First-principles data

Calculations on the hafnium zirconium oxide HfZr₅O₆ (space group P6̄, hexagonal) with DFT-PBEsol yield a theoretical VBM–CBM gap of 0.00 eV. With DFT-HSE06, we obtain for the bismuth aluminum sulfide BiAlS₃ (space group R3c, rhombohedral) a theoretical VBM–CBM gap of 2.07 eV. Calculations on rhombohedral LaGaO3 (space group R-3c) with DFT-HSE06 yield a theoretical VBM–CBM gap of 5.06 eV. Experiment gives LaGaO3 (orthorhombic perovskite, Pnma) a band gap of 4.4 eV. With DFT-r2SCAN, we obtain for the indium aluminum arsenide In₄AlAs₅ (space group R3m, rhombohedral) (applied [0001]–[11̄00] shear of +3%) a theoretical VBM–CBM gap of 0.39 eV.